{"compound": "initially adsorbate-free Cu(111) slab with S added at an areal density of 1.5 nm⁻²", "system": "recoil ejection of CuS from the surface, kick along the outward normal to the group CuS as a whole with ligands that it shared with its neighbours, which has 9 Cu-Cu and 2 S-Cu bonds to the surface and whose Cu lies 1.60 Å below the highest atom, 0.66 nm² cell at 0 K", "method": "PBEsol on r2SCAN geometries", "remark": "the same calculation in r2SCAN missed its lab check on differences between elements' cohesive energies", "frozen-fragment dissociation energy for loss of neutral CuS [eV]": 6.58}
{"compound": "rearranged amorphous Si₃N₄ with NH₂ and NH groups", "system": "recoil ejection of N from the surface, kick along the outward normal to the N atom, which has 3 N-Si bonds to the surface and lies 2.80 Å below the highest atom, 1.16 nm² cell at 0 K", "method": "r2SCAN+rVV10 on r2SCAN geometries", "remark": "not checked against measurements; a learned potential made the glass", "neutral N removal energy at frozen geometry [eV]": 9.83}
{"compound": "hydroxylated monoclinic ZrO2(-111), with 2.3 terminal OH, 2.3 bridging OH and 2.3 H2O per nm²", "system": "recoil ejection of H2O from the surface, kick along the outward normal to the group H2O as a whole, which has 1 O-Zr bond to the surface and whose O lies 0.23 Å below the highest atom, 1.33 nm² cell at 0 K", "method": "RPBE on r2SCAN geometries", "remark": "not checked against measurements", "frozen-fragment dissociation energy for loss of neutral H₂O [eV]": 0.96}
{"compound": "Si(110):H (1 H per top Si) after H → F exchange at 9.6 sites/nm²", "system": "recoil ejection of SiF from the surface, kick along the outward normal to the group SiF as a whole, which has 3 Si-Si bonds to the surface and whose Si lies 1.34 Å below the highest atom, 1.25 nm² cell at 0 K", "method": "DFT (r2SCAN)", "remark": "this method missed its lab check on differences between elements' cohesive energies", "frozen-fragment dissociation energy for loss of neutral SiF [eV]": 6.35}
{"compound": "initially bare α-Al2O3(0001), then modified (added HF: 0.7 per nm²)", "system": "recoil ejection of F from the surface, kick along the outward normal to the F atom, which has 1 F-Al bond to the surface and is outermost, 1.37 nm² cell at 0 K", "method": "PBEsol on r2SCAN geometries", "remark": "not checked against measurements", "neutral F removal energy at frozen geometry [eV]": 7.55}
{"compound": "initially adsorbate-free Mo(110) slab with F added at an areal density of 14.3 nm⁻²", "system": "recoil ejection of F from the surface, kick along the outward normal to the F atom, which has 2 F-Mo bonds to the surface and is outermost, 0.84 nm² cell at 0 K", "method": "RPBE on r2SCAN geometries", "remark": "the same calculation in r2SCAN missed its lab check on differences between elements' cohesive energies", "neutral F removal energy at frozen geometry [eV]": 4.64}
{"compound": "clean (110) surface of aluminum", "system": "recoil ejection of Al from the surface, kick along the outward normal to the Al atom, which has 11 Al-Al bonds to the surface and lies 1.28 Å below the highest atom, 0.90 nm² cell at 0 K", "method": "RPBE on r2SCAN geometries", "remark": "the same calculation in r2SCAN missed its lab check on differences between elements' cohesive energies", "neutral Al removal energy at frozen geometry [eV]": 3.72}
{"compound": "initially bare monoclinic HfO2(-111), then modified (O replaced by 2 F: 3.1 per nm²)", "system": "recoil ejection of Hf from the surface, kick along the outward normal to the Hf atom, which has 4 Hf-O and 3 Hf-F bonds to the surface and lies 1.78 Å below the highest atom, 1.31 nm² cell at 0 K", "method": "HSE06 on r2SCAN geometries", "remark": "not checked against measurements", "neutral Hf removal energy at frozen geometry [eV]": 26.23}